1. Si, substitutional copper impurity (Cu_{Si}), charge +1, spin 1, about C3v symmetry, nucleus: Si with 4 Si at 2.35 to 2.36 Å, 5.94 Å from the atom with the most spin, mean of 6 alike: DD-PBE0 on HSE06 geometries (remark: the ground state is unsure; the isotropic part lacks core polarization) isotropic ²⁹Si hyperfine coupling a -5.69 MHz, axial ²⁹Si hyperfine coupling b (A∥ = a + 2b) -2.20 MHz
2. 4H-SiC, vacant silicon site (Va_{Si}), 4H polytype, charge -3, spin 1/2, on the quasi-cubic site of Si, about Cs symmetry, nucleus: Si with 4 C at 1.84 to 1.90 Å, 1.84 Å from the atom with the most spin: PBEsol on HSE06 geometries (remark: a mean over unlike nuclei or directions; the isotropic part lacks core polarization) isotropic ²⁹Si hyperfine coupling a 19.9 MHz, axial ²⁹Si hyperfine coupling b (A∥ = a + 2b) 0.56 MHz